DFT results

Calculations on a (1 0 0)-oriented surface of Mn₇Fe (Fm-3m, No. 225) with r2SCAN yield a surface energy of 1.95 J m⁻².
With r2SCAN, we obtain for a (2 1 0)-oriented surface of Sb₃O₄F (P2/c, No. 13) a surface energy of 0.23 J m⁻².
With r2SCAN, we obtain for the (100) surface of HoCrO4 (I41/amd) a surface energy of 0.64 J m⁻².
Calculations on a (0001)-oriented surface of delta-WN (P-6m2, No. 187) with PBEsol yield a surface energy of 1.19 J m⁻².
With r²SCAN+rVV10, we obtain for a (0 2 1)-oriented surface of Ca₃Ni₂Sn₇ (Cmmm, No. 65) (no spin) a surface energy of 0.82 J m⁻².
With r²SCAN+rVV10, we obtain for a (2 1 1)-oriented surface of CaAg₂O₄ (I4₁/a, No. 88) (remark: may be polar) a surface energy of 1.42 J m⁻².
With r²SCAN+rVV10, we obtain for a (1 0 0)-oriented surface of BaO₃ (Aea2, No. 41) a surface energy of 0.55 J m⁻².
With r2SCAN, we obtain for the (110) surface of Sc3AgS (Pnma) a surface energy of 1.26 J m⁻².